When NiAs-type PtSn (-2.4% biaxial strain in the (0001) plane) is calculated with optB88-vdW, the density of electronic states g(E) within roughly 0.2 eV on either side of the Fermi level is 0.437 states/eV per atom, the mean Fermi speed is 8.144 10⁵ m/s, the E_strained − E_unstrained is 18.32 meV per atom and the average in-plane stress (tensile positive) is -5.814 GPa.
We ran r²SCAN on VN (P-62m) and found that its density of electronic states g(E) within roughly 0.2 eV on either side of the Fermi level is 0.258 states/eV per atom.
We ran GGA-PBEsol on CoNiGe2 (P4/mmm, No. 123) (on the lattice of CoNiSi2) and found that its density of electronic states g(E) within roughly 0.2 eV on either side of the Fermi level is 0.588 states/eV per atom, its mean Fermi speed is 4.275 10⁵ m/s, its direction-averaged Drude plasma frequency is 5.962 eV, its intraband plasma frequency ωp (E ∥ ab) is 6.130 eV, its unscreened plasma frequency along c is 5.609 eV and its direction-averaged ρλ is 7.873 10⁻¹⁶ Ω m².
We ran GGA-PBEsol on TaRhRu2 (P4/mmm, No. 123) and found that its density of electronic states g(E) within roughly 0.2 eV on either side of the Fermi level is 0.949 states/eV per atom, its mean Fermi speed is 4.716 10⁵ m/s, its arithmetic mean of the Voigt and Reuss shear moduli is 152.3 GPa, its VRH Young's modulus is 391.1 GPa, its C11 is 432.4 GPa and its C12 is 237.8 GPa.
We ran GGA-PBE on anti-NiAs-type NbN and found that its density of electronic states g(E) within roughly 0.2 eV on either side of the Fermi level is 0.212 states/eV per atom and its mean Fermi speed is 4.340 10⁵ m/s.
When β-Sn (I4_1/amd, No. 141) is calculated with PBEsol+SOC, the density of electronic states g(E) within roughly 0.2 eV on either side of the Fermi level is 0.480 states/eV per atom and the mean Fermi speed is 12.35 10⁵ m/s.
We ran GGA-PBEsol on MoTiC2 (R-3m, No. 166) and found that its density of electronic states g(E) within roughly 0.2 eV on either side of the Fermi level is 0.327 states/eV per atom and its mean Fermi speed is 5.374 10⁵ m/s.
We ran WC on LaNi2P2 (I4/mmm, No. 139) and found that its density of electronic states g(E) within roughly 0.2 eV on either side of the Fermi level is 0.365 states/eV per atom.
We ran r²SCAN on Ag2H (P-3m1) and found that its density of electronic states g(E) within roughly 0.2 eV on either side of the Fermi level is 0.121 states/eV per atom, its direction-averaged Drude plasma frequency is 6.344 eV, its intraband plasma frequency ωp (E ∥ ab) is 5.863 eV, its unscreened plasma frequency along c is 7.211 eV, its direction-averaged ρλ is 15.98 10⁻¹⁶ Ω m² and its ρ0λ within the basal plane is 18.37 10⁻¹⁶ Ω m².
We ran optB88-vdW on Li2RhGa (F-43m, No. 216) (on the lattice of Li2AuGa) and found that its density of electronic states g(E) within roughly 0.2 eV on either side of the Fermi level is 0.376 states/eV per atom and its mean Fermi speed is 6.923 10⁵ m/s.
When Pt2Si (I4/mmm, No. 139) (at 6 GPa) is calculated with r²SCAN, the density of electronic states g(E) within roughly 0.2 eV on either side of the Fermi level is 0.236 states/eV per atom, the mean Fermi speed is 11.07 10⁵ m/s, the direction-averaged Drude plasma frequency is 7.453 eV, the intraband plasma frequency ωp (E ∥ ab) is 6.224 eV, the unscreened plasma frequency along c is 9.442 eV and the direction-averaged ρλ is 10.77 10⁻¹⁶ Ω m².
We ran GGA-PBEsol on rock-salt NbC (+2.4% uniaxial strain along [110], other dimensions held) and found that its density of electronic states g(E) within roughly 0.2 eV on either side of the Fermi level is 0.374 states/eV per atom, its mean Fermi speed is 7.923 10⁵ m/s, its direction-averaged Drude plasma frequency is 7.459 eV, its direction-averaged ρλ is 7.161 10⁻¹⁶ Ω m², its E_strained − E_unstrained is 11.44 meV per atom and its σ_uniaxial (tensile > 0) is 13.39 GPa.